## sinoite (Si₂N₂O), B–N complex (B_Si–N_O), charge +1, spin 1/2, about C1 symmetry, nucleus: N with 1 N at 1.53 Å and 1 Si at 1.75 Å, part of the defect and with the most spin
HSE results
p contribution to the site's PAW-sphere spin magnetisation: 0.560 electrons

## zircon-type HfSiO₄, N–N complex (N_O–N_O), charge +1, spin 1/2, about C1 symmetry, nucleus: N with 1 N at 1.37 Å, 1 Si at 1.76 Å and 2 Hf at 2.25 to 2.39 Å, part of the defect, 1.37 Å from the atom with the most spin
HSE results
remark: a lower, rearranged state exists
p contribution to the site's PAW-sphere spin magnetisation: 0.145 electrons

## beta-Si₃N₄, C–Hf complex (C_Si–Hf_Si), charge +1, spin 1/2, about C1 symmetry, nucleus: N with 3 Si at 1.74 to 1.75 Å, 2.89 Å from the atom with the most spin
HSE results
p contribution to the site's PAW-sphere spin magnetisation: 0.033 electrons

## hexagonal La₂O₃ (P3̄m1), Zr–O complex (Zr_La–Oᵢ), charge +2, spin 1/2, about C1 symmetry, nucleus: O with 4 La at 2.36 to 2.45 Å, 3.78 Å from the atom with the most spin
HSE results
p contribution to the site's PAW-sphere spin magnetisation: 0.019 electrons

## ZnGaInO₄ (P2/m), substitutional Os on the Ga site (Os_Ga), Ga and Zn ordered in rows, charge 0, spin 3/2, about Cs symmetry, nucleus: O with 2 Ga at 1.87 to 2.14 Å and 2 Zn at 1.98 Å, 3.63 Å from the atom with the most spin
HSE results
p contribution to the site's PAW-sphere spin magnetisation: 0.010 electrons

## cubic Y₂O₃ (Ia3̄), Ge–vacancy complex (Ge_Y–V_O), charge -2, spin 1/2, on the Y site with 6 O at a mean 2.28 Å, about C1 symmetry, nucleus: O with 4 Y at 2.19 to 2.32 Å, 3.43 Å from the atom with the most spin
HSE results
p contribution to the site's PAW-sphere spin magnetisation: 0.010 electrons

## rutile (TiO₂), Al–F complex (Al_Ti–F_O), charge -1, spin 1/2, about C1 symmetry, nucleus: O with 3 Ti at 1.88 to 2.03 Å, 2.03 Å from the atom with the most spin, mean of 2 alike
HSE results
p contribution to the site's PAW-sphere spin magnetisation: -0.008 electrons

## α-Al2O3 (R-3c), S on O's site, charge +1, spin 1/2, about C2 symmetry, nucleus: O with 4 Al at 1.87 to 2.00 Å, 2.67 Å from the atom with the most spin, mean of 2 alike
HSE results
remark: this charge is never the stable one
p contribution to the site's PAW-sphere spin magnetisation: 0.034 electrons

## monoclinic HfO₂, Sc–Y complex (Sc_Hf–Y_Hf), charge -1, spin 1/2, about C1 symmetry, nucleus: O with 2 Hf at 2.02 to 2.04 Å and 1 Y at 2.29 Å, 2.7 Å from the atom with the most spin
HSE results
remark: this charge is never the stable one
p contribution to the site's PAW-sphere spin magnetisation: 0.052 electrons

## wurtzite GaN (P63mc), Li on Ga's site next to O on N's site, charge +1, spin 1, about C1 symmetry, nucleus: N with 3 Ga at 1.90 to 1.92 Å and 1 Li at 1.94 Å, 3.35 Å from the atom with the most spin
HSE results
p contribution to the site's PAW-sphere spin magnetisation: 0.064 electrons

## wurtzite AlN (P63mc), Zn on Al's site next to interstitial H, charge +1, spin 1/2, about Cs symmetry, nucleus: N with 4 Al at 1.89 to 1.91 Å, 2.98 Å from the atom with the most spin, mean of 2 alike
HSE results
p contribution to the site's PAW-sphere spin magnetisation: 0.035 electrons

## BN (F-43m), vanadium (V, which isn't a vacancy) on B's site, charge 0, spin 1, about Td symmetry, nucleus: N with 3 B at 1.52 Å and 1 V at 1.83 Å, 1.83 Å from the atom with the most spin, mean of 4 alike
HSE results
p contribution to the site's PAW-sphere spin magnetisation: -0.016 electrons

## low quartz (SiO₂), substitutional Hg on the Si site (Hg_Si), charge -1, spin 1/2, about C2 symmetry, nucleus: O with 2 Si at 1.60 to 1.63 Å, 4.66 Å from the atom with the most spin, mean of 2 alike
HSE results
p contribution to the site's PAW-sphere spin magnetisation: 0.009 electrons

## tetragonal SrTiO3 (I4/mcm), Cr on Ti's site, charge 0, spin 1, about C1 symmetry, nucleus: O with 1 Ti at 1.89 Å, 1 Cr at 2.01 Å and 2 Sr at 2.65 to 2.67 Å, 2.01 Å from the atom with the most spin
HSE results
remark: some of the distortion may be the host's own
p contribution to the site's PAW-sphere spin magnetisation: -0.008 electrons

## ZrHfO₄ (Pc), Al–Al complex (Al_Hf–Al_Zr), polar orthorhombic phase, Hf and Zr in alternate (001) planes, charge -1, spin 1/2, about C1 symmetry, nucleus: O with 2 Hf at 2.00 to 2.19 Å and 1 Zr at 2.14 Å, 2.69 Å from the atom with the most spin
HSE results
remark: this charge is never the stable one
p contribution to the site's PAW-sphere spin magnetisation: 0.043 electrons

## ZnO, Li–vacancy complex (Li_Zn–V_O), charge 0, spin 1/2, about Cs symmetry, nucleus: O with 4 Zn at 1.95 to 1.99 Å, 1.95 Å from the atom with the most spin, mean of 2 alike
HSE results
remark: this charge is never the stable one
p contribution to the site's PAW-sphere spin magnetisation: 0.018 electrons

## rutile GeO₂, substitutional Ru on the Ge site (Ru_Ge), charge +1, spin 3/2, about D2h symmetry, nucleus: O with 2 Ge at 1.89 Å and 1 Ru at 1.94 Å, 1.94 Å from the atom with the most spin, mean of 2 alike
HSE results
p contribution to the site's PAW-sphere spin magnetisation: 0.059 electrons

## monoclinic ZrO₂ (P2₁/c), Nb–O complex (Nb_Zr–Oᵢ), charge 0, spin 1/2, about C1 symmetry, nucleus: O with 3 Zr at 2.04 to 2.18 Å, 2.56 Å from the atom with the most spin
HSE results
remark: this charge is never the stable one
p contribution to the site's PAW-sphere spin magnetisation: 0.025 electrons

## ZrSiO₄ (I4₁/amd), La–N complex (La_Zr–N_O), charge +1, spin 1/2, about C1 symmetry, nucleus: O with 1 Si at 1.60 Å and 2 Zr at 2.12 to 2.50 Å, 2.28 Å from the atom with the most spin
HSE results
remark: a lower, rearranged state exists
p contribution to the site's PAW-sphere spin magnetisation: 0.096 electrons

## beta-Ga2O3 (C2/m), Cd on Ga's site, charge +1, spin 1, on the Ga site with 6 O at a mean 2.00 Å, about Cs symmetry, nucleus: O with 2 Ga at 1.83 Å and 1 Cd at 2.06 Å, 3.14 Å from the atom with the most spin
HSE results
p contribution to the site's PAW-sphere spin magnetisation: 0.137 electrons

## rutile SnO₂, substitutional Mo on the Sn site (Mo_Sn), charge +1, spin 1/2, about D2h symmetry, nucleus: O with 1 Mo at 1.99 Å and 2 Sn at 2.10 to 2.11 Å, 1.99 Å from the atom with the most spin, mean of 4 alike
HSE results
p contribution to the site's PAW-sphere spin magnetisation: -0.006 electrons

## MgO, B–vacancy complex (B_Mg–V_Mg), charge 0, spin 1/2, about Cs symmetry, nucleus: O with 6 Mg at 2.08 to 2.14 Å, 2.93 Å from the atom with the most spin, mean of 2 alike
HSE results
remark: HSE06, which gave the structure, may spread the hole too far
p contribution to the site's PAW-sphere spin magnetisation: 0.025 electrons